Computed values

[r2SCAN] Co2 La1 N2 Sr1 in P4̄m2, in the unit cell of SrLaRh₂N₂: mean distance to the nearest neighbour = 2.162 Å, mean distance from the Co site to its 2 nearest neighbours = 1.898 Å
[r2SCAN] Sr2TiO4 in Pbam, on the lattice of Sr2HfO4: mean distance to the nearest neighbour = 2.150 Å, mean distance from the Ti site to its 6 nearest neighbours = 2.069 Å
[HSE06] Ba5 Bi2 O1 Se1 in P4/mmm, in the unit cell of Ba₅Bi₂OTe: mean distance to the nearest neighbour = 3.184 Å, mean distance from the Se site to its 6 nearest neighbours = 3.536 Å
[PBEsol] Nb3 P4 V1 in P3m1, in the unit cell of Hf₃VP₄: mean distance to the nearest neighbour = 2.507 Å, mean distance from the Nb site to its 6 nearest neighbours = 2.577 Å
[r2SCAN] Ti₃AlN₂ MAX phase, in the unit cell of Ti₃GaN₂: mean distance to the nearest neighbour = 2.193 Å, mean distance from the Al site to its 12 nearest neighbours = 2.891 Å
[r2SCAN] wurtzite InP in P63mc, -4.5% biaxial strain in the (10-10) plane, other dimensions held: mean distance to the nearest neighbour = 2.477 Å, shortest distance from In to its first shell of neighbours = 2.477 Å, longest distance from In to its first shell of neighbours = 2.491 Å
[HSE06] Li3Sb in Fm-3m, +3.6% shear strain between [110] and [001]: mean distance to the nearest neighbour = 2.771 Å, shortest distance from Sb to its first shell of neighbours = 2.769 Å, longest distance from Sb to its first shell of neighbours = 2.875 Å
[HSE06] ordered Hg₀.₂₅Cd₀.₇₅S₀.₅Se₀.₅ in Pmm2, in the unit cell of HgMg₃S₂Se₂: mean distance to the nearest neighbour = 2.518 Å, mean distance from the Cd site to its 4 nearest neighbours = 2.537 Å